Calculated properties

At the r2SCAN+rVV10 level, a Pca2_1 HfO2 (111) slab in vacuum (5 cation layers) (polar axis along c, 4 O per surface replaced by 2 F each, per 45 Å² cell) (remark: not checked against measurements) shows a polar displacement at the film centre normalised to bulk, projected on the bulk polarisation direction of 73 %, a magnitude of the in-plane relative cation–anion displacement in the middle of the slab of 0.213 Å and a relative cation–anion displacement at the centre of the film (positive for cations shifted towards the positive surface) of 0.064 Å.
According to r2SCAN+rVV10, a Pca2_1 ZrO2 (010) slab in vacuum (4 cation layers) (polar axis along c, 2 O per surface replaced by 2 F each, per 27 Å² cell) (remark: not checked against measurements; it may have no barrier to the lower form; only metastable) has a polar displacement at the film centre normalised to bulk, projected on the bulk polarisation direction of 115 %, a magnitude of the in-plane relative cation–anion displacement in the middle of the slab of 0.332 Å and a magnitude of the out-of-plane cation–anion polar displacement at the film center of 0.023 Å.
According to r2SCAN+rVV10, a Pca2_1 Hf0.5Zr0.5O2 (101) slab in vacuum (4 cation layers) (polar direction c, Hf/Zr/Hf/Zr plane sequence, 1×2 slab cell, O²⁻ addition (positive face) and removal (negative face), 1 of each per 74 Å² cell) (remark: not checked against measurements; it may have no barrier to the lower form; only metastable) has a polar displacement at the film centre normalised to bulk, projected on the bulk polarisation direction of 106 %, a magnitude of the in-plane relative cation–anion displacement in the middle of the slab of 0.216 Å and a relative cation–anion displacement at the centre of the film (positive for cations shifted towards the positive surface) of 0.221 Å.
According to r2SCAN+rVV10, a wurtzite AlN (0001) slab model (space group P63mc, 4 cation layers, no substrate) (cell: 2×2, cell area: 33 Å², adsorbates per cell: 3 × (F⁻ on positive face + H⁺ on negative face)) (remark: not checked against measurements) has a polar displacement at the film centre normalised to bulk, projected on the bulk polarisation direction of 104 %, a magnitude of the in-plane relative cation–anion displacement in the middle of the slab of 0.002 Å and a relative cation–anion displacement at the centre of the film (positive for cations shifted towards the positive surface) of 0.611 Å.
According to r2SCAN+rVV10, a free-standing (10-10) film of 6 cation layers cut from wurtzite (P63mc) ZnO (2×1 cell, bare) (remark: not checked against measurements) has a polar displacement at the film centre normalised to bulk, projected on the bulk polarisation direction of 101 %, a magnitude of the in-plane relative cation–anion displacement in the middle of the slab of 0.629 Å and a magnitude of the out-of-plane cation–anion polar displacement at the film center of 0.001 Å.